{"formula": "pair of neutral N and Co atoms in vacuum", "case": "lowest electronic state found, classical scattering, repulsive part of the potential, vs. center-of-mass energy", "xc": "scalar-relativistic ωB97M-V", "remark": "not checked against measurements", "diffusion cross section at 100 eV [Å²]": 1.83, "diffusion cross section at 300 eV [Å²]": 1.10, "diffusion cross section at 1000 eV [Å²]": 0.550, "diffusion cross section at 3000 eV [Å²]": 0.231}
{"formula": "interstitial F in amorphous In-Ga-Zn-O with an In:Ga:Zn atomic ratio of 2:3:1", "case": "charge: -1, species: fluoride, F neighbors: Ga 1.88 Å, Zn 1.97 Å", "xc": "DFT-r2SCAN", "remark": "a learned potential made the glass", "ω_max of the defect (harmonic, host fixed) [1/cm]": 498, "Bader charge q_Bader of that F [e]": -0.79}
{"formula": "Ir(cyclo[CH2CHCHCHCHCH])(EtCp) adsorbed on Ir(111)", "xc": "rev-vdW-DF2", "net QTAIM charge on the adsorbate [e]": 0.12, "work function change upon adsorption at one adsorbate per 1.61 nm² [eV]": -1.44, "highest harmonic vibrational frequency of the adsorbate [1/cm]": 3151}
{"formula": "gas-phase reaction Hf(iBu)Cl3 → HfHCl3 + Me2C=CH2", "xc": "transition-state theory on r2SCAN-D4//PBE0-D3(BJ)", "remark": "not checked against measurements; the saddle lies below the separated products", "log10 of the high-pressure-limit unimolecular rate constant k∞ in s⁻¹ at 200 °C": 1.7, "log10 of the high-pressure-limit unimolecular rate constant k∞ in s⁻¹ at 300 °C": 3.7, "log10 of the high-pressure-limit unimolecular rate constant k∞ in s⁻¹ at 400 °C": 5.2}
{"formula": "4H-SiC", "case": "V_C, 4H structure, h site of the C sublattice, defect charge +2, 1 × 10^20 defects per cm³, scattering by free carriers omitted, mean over directions", "xc": "r2SCAN + T-matrix and Boltzmann transport", "remark": "this method missed its lab check on dopants that give free carriers; the defect's scattering is probably a little low; a lower structure may have been missed; this charge state may not be the stable one", "phononic thermal conductivity kph at 200 K [W m⁻¹ K⁻¹]": 314, "phononic thermal conductivity kph at 400 K [W m⁻¹ K⁻¹]": 135, "phononic thermal conductivity kph at 600 K [W m⁻¹ K⁻¹]": 92.2}
{"formula": "Pca21-phase HfO2 in which Ce fills adjacent cation planes normal to b in turn, on 12.5% of the cation sites", "case": "mechanically free, Hf28Ce4O64 cell, lowest of the unconstrained pathways found for reversing the polarization of 32 formula units", "xc": "DFT-r2SCAN", "remark": "not checked against measurements", "ferroelectric switching barrier [meV per formula unit]": 52.7}
{"formula": "bare Si(100), with buckled dimers (p(2×2))", "case": "surface Si atom (bonded to 3 Si, and to F of the adsorbate; 0.6 Å below the adsorbate-free surface's top heavy atom) beside intact adsorbed CH3F, coverage 0.85 per nm²", "xc": "r2SCAN ΔSCF on r2SCAN+rVV10 geometries", "Si 2p3/2 binding energy (referenced to the vacuum level of the adsorbate-free surface, calibrated to one measured line) [eV]": 105.19, "ΔEB(Si 2p3/2) relative to the substrate line [eV]": 0.94, "Si 2p3/2 XPS shift due to initial-state effects, measured from the substrate's own peak [eV]": 0.94, "final-state (screening) contribution to the Si 2p3/2 binding energy shift from the substrate line [eV]": 0.00}
{"formula": "hexagonal La2O3", "sg": "P-3m1", "case": "Sn on La's site", "xc": "r2SCAN with HSE06 band edges", "remark": "such peaks were too low in GaN; this method missed its lab check on levels", "peak emission energy Eem for hole capture at charge -1 (if radiative) [eV]": 1.54}
{"formula": "Ti(CH3CH(CH3)O)3(NH3) adsorbed on N/Ti-terminated TiN(100)", "xc": "RPBE//rev-vdW-DF2", "remark": "the same calculation in rev-vdW-DF2 missed its lab check", "ΔEf (vs. Ti(s), CH4(g), H2O(g), NH3(g), H2(g)) [eV]": 4.85}
{"formula": "Cu(111) (clean) vs. a-SiO2 (4.1 OH nm⁻²)", "case": "initial uptake of TaCl5 after the inhibitor aniline (100 Pa; a full layer wherever it stays), 10 Pa precursor partial pressure", "xc": "transition-state theory on optB88-vdW//r2SCAN+rVV10 (no better than guessing on published processes)", "remark": "r2SCAN+rVV10 missed its lab check on sticking probabilities; first steps on ideal surfaces, not a film's selectivity; one patch of a glass that a learned potential made; the limits are for a further step that takes 1 s or no time; the slab has a lower form; this approach missed its lab check on selectivity", "lower bound on log10 of the ratio of uptake rates, Cu(111) to SiO2, at 250 °C": -4.8, "lower bound on log10 of the ratio of uptake rates, Cu(111) to SiO2, at 400 °C": -7.4, "lower bound on log10 of the ratio of uptake rates, Cu(111) to SiO2, at 550 °C": -8.9, "upper limit of the log10 uptake-rate ratio Cu(111)/SiO2 at 250 °C": 0.0, "upper limit of the log10 uptake-rate ratio Cu(111)/SiO2 at 400 °C": 0.0, "upper limit of the log10 uptake-rate ratio Cu(111)/SiO2 at 550 °C": -0.1}
{"formula": "antiperovskite Y3TlC", "sg": "Pm-3m", "case": "r2SCAN structure", "xc": "r2SCAN with spin–orbit coupling", "remark": "its Fermi surface is small, so slight doping could change this greatly", "ρ₀λ product (constant mean free path approximation) [×10⁻¹⁶ Ω m²]": 554}
{"formula": "α-Ge", "case": "Cr at an interstitial site (Cr_i)", "xc": "DD-RSH-CAM", "remark": "a lower state may be missing; a further charge may be stable; this method missed its lab check", "highest stable charge state [e]": 1, "lowest stable net charge [e]": 0.00}
{"formula": "bare Mo(110)", "case": "reaction MoO2Cl2 → MoOCl2* + O* at a full inhibitor layer of thiophene (bound by thiophene → C4H4S*; 2.6 per nm²), 1.54 nm² cell, gas at 10 Pa", "xc": "transition-state theory on optB88-vdW//r2SCAN+rVV10", "remark": "not checked against measurements; the product can fall back, so it assumes a further step that takes 1 s; with estimated vibrations", "log10 of the net rate per site in s⁻¹ at 250 °C, ignoring competing reactions": -8.2, "log10 of the net rate per site in s⁻¹ at 400 °C, ignoring competing reactions": -6.5, "log10 of the net rate per site in s⁻¹ at 550 °C, ignoring competing reactions": -7.3}
{"formula": "an O vacancy holding two H in amorphous In-Ga-Zn oxide (In:Ga:Zn = 2:1:3)", "case": "mean over sites", "xc": "DFT-HSE06", "remark": "a learned potential made the glass; not checked against measurements; a larger cell would probably lower r2SCAN's barrier at some sites", "lowest one-step barrier height ΔE‡ from a pair of M–H species to M–H plus hydroxyl (q = 0) [eV]": 1.11}
{"formula": "Hf0.5Zr0.5O2 (Pca2₁) doped with Ce at 18.8% of the cation sublattice", "case": "σ = 0, Hf13Zr13Ce6O64 SQS (one configuration), monodomain, direction 1 = longest axis, direction 3 = +P defined from the fluorite structure", "xc": "DFT-r2SCAN", "remark": "not checked against measurements", "stiffness coefficient C11 [GPa]": 328, "stiffness coefficient C22 [GPa]": 386, "stiffness coefficient C33 [GPa]": 380, "stiffness coefficient C23 [GPa]": 139, "stiffness coefficient C13 [GPa]": 112, "stiffness coefficient C12 [GPa]": 138}
{"formula": "HF adsorbed on fluorinated α-Al2O3(0001) with 5.1 terminal F and 5.1 bridging F per nm²", "case": "molecularly adsorbed at 0.73 per nm²", "xc": "HSE06-D3//r2SCAN+rVV10", "remark": "not checked against measurements; a bond of the surface opens", "binding energy to the surface (negative if bound) [eV]": -0.72}